Computed values

According to HSE06 hybrid DFT, a magnesium-for-aluminum substitution (Mg_Al) in ordered Ga₀.₈₇₅Al₀.₁₂₅As in F4̄3m, cubic (ordered alloy) (remark: not checked against measurements) has a q_max (stable charge states) of 0.00 e and a lowest stable net charge of -1 e.

According to DD-RSH-CAM, platinum in an interstitial position (Ptᵢ) in FeSi-type ruthenium monosilicide (remark: a lower state may be missing; a charge may not be stable; this method missed its lab check) has a q_max (stable charge states) of 1 e and a lowest stable net charge of -2 e.

At the DD-RSH-CAM level, chlorine in an interstitial position (Clᵢ) in cubic calcium fluoride (remark: a lower state may be missing; the guest may have taken a host atom's site; a further charge may be stable; the carriers may be the host's own; a charge may not be stable; this method missed its lab check) shows a q_max (stable charge states) of 3 e.

According to HSE06 hybrid DFT, Rh on Al's site in zinc-blende AlP in F-43m (remark: a charge may not be stable) has a q_max (stable charge states) of 2 e.

At the r²SCAN with HSE06 band edges level, a vanadium-for-aluminum substitution in ordered In₀.₅Al₀.₅P in P4̄m2, tetragonal (remark: this method missed its lab check) shows a q_max (stable charge states) of 1 e and a lowest stable net charge of -1 e.

According to DD-RSH-CAM, a selenium-for-oxygen substitution (Se_O) in tetragonal perovskite barium titanate (substitutional site 1b, coordination number 2 with Ti ligands, mean bond length at the site 2.05 Å) (remark: the perfect host is probably unstable at 0 K; a further charge may be stable) has a q_max (stable charge states) of 4 e and a lowest stable net charge of 0.00 e.

According to HSE06 hybrid DFT, a cerium-for-gallium substitution (Ce_Ga) in α-gallium oxide (remark: a charge may not be stable; the carriers may be the host's own; a further charge may be stable; not checked against measurements) has a q_max (stable charge states) of 2 e.

At the r²SCAN with HSE06 band edges level, F on S's site in Zn4SeS3 in P-43m (an ordered alloy) (remark: this method missed its lab check) shows a q_max (stable charge states) of 1 e and a lowest stable net charge of -1 e.

According to DD-RSH-CAM, an indium-for-germanium substitution (In_Ge) in ordered GeSe₀.₂₅S₀.₇₅ in P1̄, triclinic (ordered alloy, Wyckoff position 2i, coordinated by 3 S at an average distance of 2.44 Å) (remark: this method missed its lab check) has a q_max (stable charge states) of 1 e and a lowest stable net charge of -1 e.

At the r²SCAN+rVV10 with HSE06 band edges level, a fluorine-for-arsenic substitution (F_As) in ordered AlSb₀.₇₅As₀.₂₅ in P4̄3m, cubic (ordered alloy) (remark: a further charge may be stable) shows a q_max (stable charge states) of 2 e.

According to HSE06 hybrid DFT, palladium in an interstitial position (Pdᵢ) in ordered AlSb₀.₅As₀.₅ in P4̄m2, tetragonal (ordered alloy) (remark: a lower state may be missing; a further charge may be stable; this method missed its lab check) has a q_max (stable charge states) of 1 e and a lowest stable net charge of 0.00 e.

According to HSE06 hybrid DFT, a manganese-for-strontium substitution (Mn_Sr) in Aurivillius-phase strontium bismuth tantalate in Cmc2₁, orthorhombic (remark: the carriers may be the host's own; a charge may not be stable; this method missed its lab check) has a q_max (stable charge states) of 5 e.

According to r²SCAN with HSE06 band edges, a fluorine-for-selenium substitution (F_Se) in ordered Mg₀.₂₅Zn₀.₇₅Se in P4̄3m, cubic (ordered alloy) (remark: this method missed its lab check) has a q_max (stable charge states) of 1 e and a lowest stable net charge of -1 e.

At the r²SCAN with HSE06 band edges level, a rhenium-for-aluminum substitution (Re_Al) in zinc blende aluminum arsenide in F4̄3m, cubic shows a q_max (stable charge states) of 2 e.